DFT results

1. MgO, complex of a N-on-O substitution and a N-on-O substitution, charge -1, spin 1/2, about D2h symmetry: DD-PBE0 on HSE06 geometries integrated spin density summed over all Mg sites 0.04 electrons, integrated spin density summed over all N sites 0.91 electrons, integrated spin density summed over all O sites 0.05 electrons